A neutral vacancy on the Ag sublattice (VAg) (next to 2 Ag, 3 Al and 7 Zn) in Al2Zn4Ag3 (C2/m, no. 12) (36-atom simulation cell) was studied in DFT-r2SCAN, where its average outward movement of the atoms coordinating the defect site equals -0.062 Å and its largest host-atom relaxation distance equals 0.142 Å.
Zn2Hg3Te5 (Imm2, no. 44) was studied in PET-OMAD-S (machine-learned potential), where its V/N equals 31.8 A^3/atom.
A neutral S-on-Hg antisite (site 2 of 2) in HgZn3S4 (Pm) (32-atom cell) was studied in DFT-r2SCAN, where its average outward movement of the atoms coordinating the defect site equals -0.015 Å and its largest host-atom relaxation distance equals 0.244 Å.
Within r2SCAN+rVV10, SnNi6Pt (P-6m2, no. 187) is found to have a density of states within about 0.4 eV of the Fermi energy of 1.094 states/eV per atom, a spin polarization near the Fermi level of -56.67 % and a maximum local spin moment of 0.574 μ_B.
Within SevenNet-l3i5 (machine-learned potential), Au at the Hg position (AuHg) in HgCuAgSiSe4 (I-4, no. 82) (1-in-4 replacement) is found to have a substitutional energy of 0.63 eV.
Within DFT-HSE06, the KRbC2 (010) surface (Pnma, no. 62) (11.4 Å thick film) is found to have an ionisation energy of 4.25 eV.
the WV2 (10-10) surface (P6_3/mmc, no. 194) (4.2 Å thick film) was studied in DFT-HSE06, where its calculated E_gap equals 0.00 eV.
Within DFT-HSE06, Ge substituting for As in Pd5CuAs (P4/mmm) (1 in 4) is found to have a substitutional energy of -0.01 eV.
The (110) surface of Ta5Mo3 (P4/mmm) (4.5 Å film) was studied in EAM (force field), where its surface formation energy equals 2.07 J m⁻².
VBi2SbO8 (I-4, no. 82) was studied in MACE-MPA-0+D3(BJ) (machine-learned potential), where its Γ-point frequency of the computational cell's topmost phonon branch equals 753.0 cm^-1.
CaCsSbBr6 (P312, no. 149) was studied in DFT-r2SCAN, where its V/N equals 42.6 A^3/atom.
Within DFT-HSE06, the Ga3V5 (100) surface (I-4m2, no. 119) (9.1 Å thick film) (remark: doubtful: it includes the strain energy of another functional's geometry) is found to have a surface formation energy of 2.44 J m⁻².
Within rVV10, CoTeMoO6 (P2_12_12, no. 18) (remark: not the ground state) is found to have a calculated E_gap of 0.69 eV.
Within DFT-PBEsol, Fe2NbBa3O9 (P-3m1, no. 164) is found to have a formation energy of -2.42 eV atom⁻¹.
Within rVV10, La at the Hf position (LaHf) (site 1 of 2) in SnHf3S8 (P2/m, no. 10) (1-in-6 replacement) is found to have a calculated largest spacing between adjacent energy levels near the Fermi level of 0.485 eV and a calculated energy separation between the highest filled and lowest empty states of 0.000 eV.
Within DFT-r2SCAN, Zr2NbCN2 (I4/mmm) is found to have a density of states within about 0.2 eV of the Fermi energy of 0.295 states/eV per atom.